First-principles data

Sc4SeS5 (Pm) by vdW-DF2 → effective mass of electrons 1.04 m0
Al5P4Sb (R3m), +0.5% biaxial strain in the (0001) plane by PET-OMAD-S (machine-learned potential) → V/N 22.1 Å³ per atom
CaZnSi (I41md) by HISS → single-crystal elastic constant C33 170.4 GPa, single-crystal elastic constant C44 37.41 GPa, Poisson's ratio νH in the Hill approximation 0.242, longitudinal sound speed in the polycrystalline material 5.655 km/s, shear sound speed (polycrystalline) 3.300 km/s, Debye temperature ΘD from the average sound velocity 392.2 K
cubic AlCo3 (Fm-3m, cubic) by WC → net magnetization 1.02 μB per atom